Simulation summary

| crystal | symmetry | functional | remark | result |
|---|---|---|---|---|
| Zn₆CuHf₂ | P3̄m1 | PET-OMat-S (machine-learned potential) | - | wavenumber of the lowest-lying optical phonon at the Brillouin zone centre (negative if imaginary) 43.94 cm^-1 |
| InGa2Sb3 | Cmc21 | DFT (PBEsol) | - | wavenumber of the lowest-lying optical phonon at the Brillouin zone centre (negative if imaginary) 29.00 cm^-1 |
| HgCd₂S₂Te | I4̄m2 | Stillinger-Weber (force field) | - | wavenumber of the lowest-lying optical phonon at the Brillouin zone centre (negative if imaginary) 70.19 cm^-1 |
| CuNi₃Ti₂ | P3̄m1 | EAM (force field) | - | wavenumber of the lowest-lying optical phonon at the Brillouin zone centre (negative if imaginary) 100.6 cm^-1 |
| LiTlCl4 | C2/m | rVV10 | - | wavenumber of the lowest-lying optical phonon at the Brillouin zone centre (negative if imaginary) 67.30 cm^-1 |
| W₃B₂ | P4/mbm | PET-MAD-S 1.6 (machine-learned potential) | - | wavenumber of the lowest-lying optical phonon at the Brillouin zone centre (negative if imaginary) 104.9 cm^-1 |
| CdPb₄STe₄ | R3̄m | PET-OMAD-S (machine-learned potential) | - | wavenumber of the lowest-lying optical phonon at the Brillouin zone centre (negative if imaginary) 30.80 cm^-1 |
| Bi₂YLa | R3̄m | PET-OMat-S (machine-learned potential) | - | wavenumber of the lowest-lying optical phonon at the Brillouin zone centre (negative if imaginary) 80.70 cm^-1 |
| AgBO₂ | C2/c | DFT (PBEsol) | - | wavenumber of the lowest-lying optical phonon at the Brillouin zone centre (negative if imaginary) 93.23 cm^-1; mean electronic dielectric constant ε∞ 3.839; long-wavelength refractive index n∞ averaged over polarisation directions 1.959 |
| Al₈Mo₂W | C2/m | MACE-MPA-0 (machine-learned potential) | - | wavenumber of the lowest-lying optical phonon at the Brillouin zone centre (negative if imaginary) 106.3 cm^-1 |
| Sn₂In₂Ag | I4mm | PET-OMat-S (machine-learned potential) | - | wavenumber of the lowest-lying optical phonon at the Brillouin zone centre (negative if imaginary) 12.29 cm^-1 |
| MnInF₃ | C2/m | MACE-MPA-0 (machine-learned potential) | not the ground state | wavenumber of the lowest-lying optical phonon at the Brillouin zone centre (negative if imaginary) 31.69 cm^-1 |
| Mg4Au5Al | P4/mmm | DFT (PBEsol) | - | wavenumber of the lowest-lying optical phonon at the Brillouin zone centre (negative if imaginary) 36.77 cm^-1 |
| YSc2N3 | Cmcm | PET-MAD-S 1.6 (machine-learned potential) | - | wavenumber of the lowest-lying optical phonon at the Brillouin zone centre (negative if imaginary) 154.8 cm^-1 |
| In₂Ni₆N | Fm3̄m | DFT (PBEsol) | - | wavenumber of the lowest-lying optical phonon at the Brillouin zone centre (negative if imaginary) 96.01 cm^-1 |
| RhFeBaP₂ | I4̄m2 | DFT (PBEsol) | - | wavenumber of the lowest-lying optical phonon at the Brillouin zone centre (negative if imaginary) 89.82 cm^-1 |